{"formula": "amorphous SiO2 with 4.1 OH per nm²", "case": "reaction O-H* + SiH3Cl → O-SiH3* + HCl (first ligand exchange), 1.45 nm² cell", "xc": "HSE06-D3(BJ)//r2SCAN+rVV10", "remark": "r2SCAN+rVV10 missed its lab check on barriers; one patch of a glass that a learned potential made", "E_a (from the adsorbed state) [eV]": 1.09, "energy of the transition state with respect to the infinitely separated reactants [eV]": 0.45, "activation barrier for the reverse reaction, starting from the adsorbed products [eV]": 0.99, "overall barrier for reaction and desorption, taken as the largest uphill energy difference from any earlier to any later state [eV]": 1.09}